DFT results

GGA-PBEsol predicts that ScCr2B6 (P6/mmm) (remark: without LO-TO splitting) has a highest zone-center phonon of 964 cm⁻¹.

As measured, S (Fddd) at ambient pressure has a band gap of 2.65 eV (298 K). LC-ωPBE predicts that S (C2/c) (at a pressure of 1.5 GPa) has a calculated band gap of 7.46 eV.

GGA-PBEsol gives RbGaHf2O6 (P4/mmm) a shear modulus (Hill average) of 82.25 GPa, a Young's modulus (Hill average) of 209.6 GPa, an elastic constant C11 of 303.4 GPa, an elastic constant C12 of 104.7 GPa and an elastic constant C13 of 46.45 GPa.

SOGGA predicts that HfAuF6 (Fm-3m) has a formation energy of -2.51 eV per atom.

r²SCAN predicts that InLiO (Pmmm) (at a pressure of 2.5 GPa) has a density of states within about 0.4 eV of the Fermi level of 0.138 states/eV per atom.

LDA gives GdSF (P4/nmm) a largest spin moment on one atom of 6.901 μB.

GGA-PBEsol gives InGa5P6 (Pmm2) a longest distance from In to its first shell of neighbours of 2.521 Å.

GGA-PBEsol gives BaNa6As (R-3m) a calculated band gap of 0.00 eV.